Computed values

Formula & Case & Method & Remark & Result \\
\hline
the first transition state in the aqueous oxidation of the Si-C bond of Si(OSiH3)(OH)2-CH3 (a cluster model of a low-k organosilicate) by H2O2 & 3 further explicit waters, etchant at 1 mol/L, multistep oxidation; at this point: Si-O forms and 2 H transfers & B3LYP-D4/C-PCM & - & Si-C bond distance (bond to the leaving group) 1.878 Å; absolute value of the imaginary frequency 600 cm^-1; bond-forming Si–O distance 1.918 Å; ∠(forming bond, bond to LG) 86 deg \\
protonolysis reaction SiCl(CH$_3$)$_2$(OH)(g) + H$_2$O(g) → SiCl(CH$_3$)(OH)$_2$(g) + CH$_4$(g) & - & ωB97X-D3(BJ) & - & length of the first reactant's silicon–carbon bond undergoing reaction 1.85 Å; Mayer bond order of the reacting Si-C bond in the first reactant 1.16; Hirshfeld partial charge on the Si atom of the first reactant 0.43 e; reacting H-O bond distance in reactant 2 0.96 Å; Mayer bond index for the H-O bond that reacts in the second reactant 1.00 \\
first transition state in the aqueous cleavage of the Si-C bond of SiF3-C≡CH (a cluster model of a low-k film, as made or after a plasma) by acid hydrolysis with H3O⁺ & 3 further explicit waters, etchant at 1 mol/L, associative path; at this point: Si-O forms and 2 H transfers & B3LYP-D4/C-PCM & - & Si-C bond distance (bond to the leaving group) 1.822 Å; absolute value of the imaginary frequency 349 cm^-1; bond-forming Si–O distance 1.898 Å; ∠(forming bond, bond to LG) 87 deg \\
transition state of the gas-phase reaction HfCp2Cl2 + cyclo[CH2SiH2CH2SiH2] → Hf(CH2SiH2CH2SiH2(cyclo[CHCHCHCHCH]))CpCl2 & singlet path; second reactant: a molecular model of a carbosilane ring of two Si; surface modeled: a low-k organosilicate & ωB97X-D3(BJ) & another of the model's groups binds in the highest saddle, which may lie too low & r(Si–C) for the bond being formed 2.43 Å; Si–C Mayer bond order (forming bond) 0.36 \\
product complex of the gas-phase reaction Hf(CH3)2Cp2 + Si(NH2)4 → Hf(CH3)2(NH2)Cp + Si(NH2)3(cyclo[CHCHCHCHCH]) & singlet; second reactant: a molecular model of an amino group; surface modeled: silicon nitride & ωB97X-D3(BJ) & - & separation of the silicon and carbon atoms between which the reaction forms a bond 1.90 Å; Mayer bond order for the silicon–carbon bond established in the course of the reaction 0.96 \\
the first transition state in the aqueous cleavage of the Si-C bond of SiF3-CH2Cl (a cluster model of a low-k film, as made or after a plasma) by HF & 3 further explicit waters, etchant at 1 mol/L, associative path; at this point: Si-F forms, Si-O forms and H transfer & B3LYP-D4/C-PCM & - & Si-C bond distance (bond to the leaving group) 1.891 Å; absolute value of the imaginary frequency 99 cm^-1 \\
the intermediate in the aqueous oxidation of the Si-C bond of Si(OH)F2-CH2SiH3 (a cluster model of SiC or SiCO) by HO2⁻ & 3 further explicit waters, etchant at 1 mol/L, multistep oxidation; at this point: adduct & B3LYP-D4/C-PCM & - & Si-C bond distance (bond to the leaving group) 1.883 Å \\